DFT results

According to r2SCAN meta-GGA, the 193Ir Mössbauer parameters of ScIrPdSn (space group F-43m) has an Ir isomer shift relative to Ir metal of 0.19 mm/s and an iridium quadrupole splitting Δ of 0.00 mm/s.

According to r2SCAN meta-GGA, La3Co2Ga3 (space group C2/m) has a DOS at E_F of 0.50 per eV per atom.

At the r2SCAN meta-GGA level, La3Nb2P2N4 (space group I4/mmm) shows an Im ε_inter at ħω = 3 eV of 12 and an Im ε_inter at ħω = 5 eV of 6.6.

According to r2SCAN meta-GGA, WMo2 (space group Fmmm) has a free-carrier plasma frequency of 7.74 eV, a root-mean-square Fermi velocity of 8.67 ×10⁵ m/s, a product of electrical resistivity ρ and carrier mean free path λ of 7.49 ×10⁻¹⁶ Ω m², a min. plasma freq. of 7.36 eV, a largest principal value of ω_p of 8.01 eV and a ρλ product along the best axis of 6.86 ×10⁻¹⁶ Ω m².

At the r2SCAN+rVV10 level, AgAuSe (space group P2_1) shows a number of 4d electrons per silver atom in filled states of 9.8, a silver 4d band centre (filled states only, Fermi level at zero) of -4.15 eV, a number of 5d electrons per gold atom in filled states of 9.6, a gold 5d band centre (filled states only, Fermi level at zero) of -3.97 eV, a number of 4p electrons per selenium atom in filled states of 4.6 and a selenium 4p band centre (filled states only, Fermi level at zero) of -3.45 eV.

At the r2SCAN meta-GGA level, Sr2Mg4InSn3 (space group P-4m2) shows a Fermi-level DOS including spin-orbit effects of 0.21 per eV per atom.

According to r2SCAN+rVV10, C12H20ClN5 (space group P-1) has a principal EFG component V_zz at the Cl site of 32.8 ×10²¹ V/m², an EFG asymmetry parameter η at the Cl site of 0.21, a Cl NQCC (absolute value) of 64.8 MHz and a Cl NQR frequency ν_NQR (highest line) of 32.6 MHz.

At the r2SCAN meta-GGA level, Nb3VRu (space group C2/m) shows a mean Bader basin volume V_Bader of Nb of 16.2 Å³, a mean Bader basin volume V_Bader of V of 12.6 Å³ and a mean Bader basin volume V_Bader of Ru of 19.6 Å³.